Computed values

With EAM (force field), we obtain for NiCu (001) (space group C2/m) (8.4-Å-thick slab) a surface energy of 2.7 J/m².

With LDA, we obtain for cubic ZrC a density of states within about 0.4 eV of the Fermi level of 0.163 states/eV per atom.

Calculations on a neutral Te vacancy (site 2 of 2) in Cd2SeTe (space group R3m) (32-atom cell) with HSE06@PBE (remark: doubtful) yield a theoretical gap between filled and empty levels of 0.732 eV.

With LDA, we obtain for nitrogen at the sulfur position in TiMoS2Te2 (space group P-6m2) (1 in every 8 substituted) (remark: doubtful: it includes the strain energy of another functional's geometry) a substitution energy of 1.4 eV.

Calculations on TiReFeCo (space group P4mm) with LDA yield a lattice constant a of 2.944 Å, a lattice constant c of 5.651 Å, a density of 11.83 g/cm³, a mean distance to the nearest neighbour of 2.448 Å and a shortest distance between two atoms of 2.434 Å.

In the lab, Bi2Te3 (R-3m) shows a band gap of 0.13 eV (trigonal). With HSE06@PBE, we obtain for Bi2Te3 (space group R-3m) a theoretical band gap of 0.5 eV.

Calculations on HfTa4C5 (space group R-3m) with r²SCAN+rVV10 yield a formation energy of -0.9 eV per atom.

With LAK, we obtain for LaY3Zr4O14 (space group R-3m) (remark: doubtful) a hole mass (harmonic mean over directions) of 0.940 m_e.

Calculations on L10 NiPt (110) (5.8-Å-thick slab) with LDA (VWN) yield a net magnetic moment of 0.5 μB per atom.

With PBE+D3(BJ), we obtain for As substituting for Se (site 1 of 3) in Mo2Se3Te (space group P3m1) (under -3% of biaxial strain in the (0001) plane, 1 in 12) a lattice constant a of 3.231 Å, a lattice constant c of 12.90 Å, a mean distance from the doped site to its 3 nearest neighbours of 2.528 Å and a change in volume per atom of -1.753 %.

Calculations on TiPtSi (space group F-43m) with r2SCAN yield a volume of 17 Å³ per atom.

Calculations on a sheet of ZnPS3 (space group C2/m) (number of layers: 2) with PBEsol+D3 yield a hole mass (harmonic mean over directions) of 0.468 m_e.

Calculations on a sheet of Sn2PtS2Se4 (space group Cm) (number of layers: 2) with PBE0@PBE yield a theoretical smallest direct gap of 2.137 eV.

Calculations on a sheet of In2SeS (space group R3m) (2 layers) with PBE (remark: doubtful) yield an electron affinity of 4.9 eV.

Calculations on a sheet of Hf2ZrSe3Te3 (space group Cm) (number of layers: 2) with r2SCAN yield a density of states within about 0.2 eV of the Fermi level of 0.113 states/eV per atom.

Experimentally, GeO2 (phase not stated) has a formation enthalpy of -128.6 kcal/mol (298 K). With LDA, we obtain for GeO2 (space group P6422) (remark: doubtful: it includes the strain energy of another functional's geometry) a formation energy of -1.7 eV per atom.